DFT results

Compound, System, Theory, Remark, "E_th (thermochemical, 0 K) [eV]"
dissociative electron attachment to gas-phase HfF2(OH)2 yielding F⁻ and HfF(OH)2, -, r2SCAN-D4//ωB97X-D3(BJ), not checked against measurements, 3.61
gas-phase dissociative electron attachment e⁻ + Mg(allyl)2 → Mg(allyl)⁻ + allyl, -, CCSD(T)//ωB97X-D3(BJ), not checked against measurements, 1.19
the gas-phase dissociative ionization e⁻ + SnH2(OMe)2 → SnH(OMe)2⁺ + H + 2 e⁻, -, B2GP-PLYP-D3(BJ)//ωB97X-D3(BJ), not checked against measurements, 10.27
gas-phase electron-impact dissociative ionization MoCl(CO)2 + e⁻ → Cl⁺ + Mo(CO)2 + 2e⁻, -, B2GP-PLYP-D3(BJ)//ωB97X-D3(BJ), not checked against measurements; a ground state's spin is unsure, 17.06
gas-phase dissociative electron attachment e⁻ + HfCl3(OtBu) → HfCl2(OtBu) + Cl⁻, -, r2SCAN-D4//ωB97X-D3(BJ), not checked against measurements, 1.74
gas-phase dissociative electron attachment e⁻ + ZrMe → Zr⁻ + CH3, -, B2GP-PLYP-D3(BJ)//ωB97X-D3(BJ), not checked against measurements; a ground state's spin is unsure; spin-contaminated; an atom's spin-orbit lowering may be too small, 2.30
gas-phase EI fragmentation pathway MnH(CO)3 + e⁻ → [MnH(CO)2]⁺ + CO + 2e⁻, -, r2SCAN-D4//ωB97X-D3(BJ), not checked against measurements; a ground state's spin is unsure, 8.86
gas-phase dissociative ionization e⁻ + GaMeBr2 → GaMeBr + Br⁺ + 2 e⁻, -, r2SCAN-D4//ωB97X-D3(BJ), not checked against measurements, 15.58
gas-phase EI fragmentation pathway Co(CO)2(NO)(PH3) + e⁻ → [Co(CO)(NO)(PH3)]⁺ + CO + 2e⁻, -, PBE0-D3(BJ)//ωB97X-D3(BJ), not checked against measurements, 8.38
"dissociative attachment of a free electron to GaFI2 (gas phase, products GaFI⁻ and I)", -, ωB97M-V//ωB97X-D3(BJ), not checked against measurements, -0.40
the gas-phase ion-pair formation e⁻ + Mo(NtBu)(NMe2)2 → Mo(NtBu)(NMe2)⁺ + NMe2⁻ + e⁻, -, r2SCAN-D4//ωB97X-D3(BJ), not checked against measurements; a ground state's spin is unsure, 8.60
fragmentation of a free CuF molecule into Cu⁺ + F⁻ by inelastic electron scattering, -, PBE0-D3(BJ)//ωB97X-D3(BJ), not checked against measurements, 8.71
gas-phase electron-impact dissociative ionization C2F5I + e⁻ → F⁺ + CF2ICF2 + 2e⁻, parent molecule: pentafluoroiodoethane, B2GP-PLYP-D3(BJ)//ωB97X-D3(BJ), this method's mean absolute error is over its lab check's limit, 22.49
reaction RhF2Cl(g) + e⁻ → RhFCl⁺(g) + F⁻(g) + e⁻, -, ωB97M-V//ωB97X-D3(BJ), not checked against measurements; a ground state's spin is unsure, 10.00
the gas-phase ion-pair formation e⁻ + S(O)H2 → H2S⁺ + O⁻ + e⁻, -, B2GP-PLYP-D3(BJ)//ωB97X-D3(BJ), not checked against measurements, 11.59
the gas-phase dissociative electron attachment e⁻ + HfI(NMe2)2 → Hf(NMe2)2⁻ + I, -, r2SCAN-D4//ωB97X-D3(BJ), "not checked against measurements; includes a large, rough spin-orbit shift", 3.87
gas-phase ion-pair formation e⁻ + GeH2MeCl → GeH2Cl⁻ + CH3⁺ + e⁻, -, PBE0-D3(BJ)//ωB97X-D3(BJ), not checked against measurements, 11.05
the gas-phase dissociative electron attachment e⁻ + SbCl2(OEt) → SbCl2⁻ + OEt, -, r2SCAN-D4//ωB97X-D3(BJ), not checked against measurements; a ground state's spin is unsure; a structure keeps a stray imaginary mode, 1.19
the gas-phase ion-pair formation e⁻ + Ru(allyl)Br → RuBr⁻ + allyl⁺ + e⁻, -, B2GP-PLYP-D3(BJ)//ωB97X-D3(BJ), not checked against measurements, 9.79
the gas-phase dissociative electron attachment e⁻ + TaCl4(StBu) → TaCl3(StBu) + Cl⁻, -, PBE0-D3(BJ)//ωB97X-D3(BJ), not checked against measurements, -0.05
gas-phase dissociative ionization e⁻ + HfCpMe2 → HfCpMe⁺ + CH3 + 2 e⁻, -, r2SCAN-D4//ωB97X-D3(BJ), not checked against measurements, 8.98
gas-phase electron-impact dissociative ionization S(NH2)2 + e⁻ → NH2⁺ + H2NS + 2e⁻, -, r2SCAN-D4//ωB97X-D3(BJ), not checked against measurements, 13.41
gas-phase electron-impact dissociative ionization Nb(O)H3 + e⁻ → H⁺ + Nb(O)H2 + 2e⁻, -, CCSD(T)//ωB97X-D3(BJ), not checked against measurements; some of this molecule's thresholds have a large triples correction, 16.56
gas-phase electron-impact dissociative ionization Te(SiH3)Cl + e⁻ → SiH3⁺ + TeCl + 2e⁻, -, r2SCAN-D4//ωB97X-D3(BJ), not checked against measurements, 10.72